{"formula": "single ruthenium adatom at an A-type step, with its square microfacet, on Hf(0001)", "xc": "r2SCAN+rVV10", "remark": "this method missed its lab check on metal adatoms; the program warned about an electronic state; the slab's magnetism may be an artefact", "adatom binding energy at the foot of the step, relative to the free atom (negative if bound) [eV]": -7.715}
{"formula": "single Al adatom at a close-packed step of Pt(100)", "xc": "PBEsol", "remark": "the same calculation in r2SCAN+rVV10 missed its lab check on metal adatoms", "adatom binding energy at the foot of the step, relative to the free atom (negative if bound) [eV]": -6.369}
{"formula": "a single Mg adatom at an A step (with a square microfacet) of Ti(0001)", "xc": "PBEsol", "remark": "the same calculation in r2SCAN+rVV10 missed its lab check on metal adatoms", "adatom binding energy at the foot of the step, relative to the free atom (negative if bound) [eV]": -2.372}
{"formula": "single Ru adatom at the triangular-microfacet B-type step edge of Ru(0001), Ni-substituted at every third edge site", "xc": "r2SCAN+rVV10", "remark": "this method missed its lab check on metal adatoms; the program warned about an electronic state; functionals disagree on its spin; the slab's magnetism may be an artefact; the added element's arrangement is assumed", "adatom binding energy at the foot of the step, relative to the free atom (negative if bound) [eV]": -5.813}
{"formula": "single zinc adatom at an A-type step, with its square microfacet, on Re(0001)", "xc": "r2SCAN+rVV10", "remark": "this method missed its lab check on metal adatoms", "adatom binding energy at the foot of the step, relative to the free atom (negative if bound) [eV]": -2.588}
{"formula": "single Mn adatom at a close-packed step of Ag(100)", "xc": "RPBE", "remark": "the same calculation in r2SCAN+rVV10 missed its lab check on metal adatoms", "adatom binding energy at the foot of the step, relative to the free atom (negative if bound) [eV]": -1.972}
{"formula": "a single Mo adatom at a close-packed step of Al(100)", "xc": "PBEsol", "remark": "the same calculation in r2SCAN+rVV10 missed its lab check on metal adatoms; the adatom is metastable, as it's lower once it enters or rearranges the surface; functionals disagree on its spin", "adatom binding energy at the foot of the step, relative to the free atom (negative if bound) [eV]": -5.009}
{"formula": "single Ti adatom at a close-packed step of Rh(100)", "xc": "PBEsol", "remark": "the same calculation in r2SCAN+rVV10 missed its lab check on metal adatoms", "adatom binding energy at the foot of the step, relative to the free atom (negative if bound) [eV]": -8.029}
{"formula": "a single Hf adatom at a close-packed step of W(110)", "xc": "RPBE", "remark": "the same calculation in r2SCAN+rVV10 missed its lab check on metal adatoms", "adatom binding energy at the foot of the step, relative to the free atom (negative if bound) [eV]": -6.675}